CdSnTe2 in I-42d
functional: r2SCAN+rVV10
magnetization M: 0.00 Bohr magnetons per atom

NaMo3Re3Te6Se2 in R3
functional: r2SCAN+rVV10
magnetization M: 0.00 Bohr magnetons per atom

Cs2PtC18H18Cl6 in P-3m1
functional: r2SCAN+rVV10
magnetization M: 0.00 Bohr magnetons per atom

yttrium zirconate in Ama2
functional: r2SCAN meta-GGA
magnetization M: 0.00 Bohr magnetons per atom

Mg4AuGaSi in P4/mmm
functional: r2SCAN meta-GGA
magnetization M: 0.00 Bohr magnetons per atom

Ba2CdTe4 in Pc
functional: r2SCAN+rVV10
magnetization M: 0.00 Bohr magnetons per atom

Li22BeCl24 in P-42m
functional: r2SCAN meta-GGA
magnetization M: 0.00 Bohr magnetons per atom

Na2LiBe2F7 in P-42_1m
functional: r2SCAN meta-GGA
magnetization M: 0.00 Bohr magnetons per atom

nickel dioxide in Pbcn
functional: r2SCAN meta-GGA
magnetization M: 0.00 Bohr magnetons per atom

AgPtAl2O4 in P2/m
functional: r2SCAN meta-GGA
remark: the magnetic order is undecided
magnetization M: 0.04 Bohr magnetons per atom

SrLaNb2O3N3 in Pm
functional: HSE06 hybrid DFT
magnetization M: 0.00 Bohr magnetons per atom

Cu3AlTe2I2 in P-4m2
functional: r2SCAN meta-GGA
magnetization M: 0.00 Bohr magnetons per atom

HfTa6Al in Pm-3
functional: DFT (PBEsol)
magnetization M: 0.00 Bohr magnetons per atom

In5Nb11O30 in R3m
functional: r2SCAN meta-GGA
magnetization M: 0.00 Bohr magnetons per atom

Rb2ZnGeTe4 in C2/c
functional: r2SCAN+rVV10
magnetization M: 0.00 Bohr magnetons per atom

Na4CaCd12In12 in I-43m
functional: r2SCAN meta-GGA
magnetization M: 0.00 Bohr magnetons per atom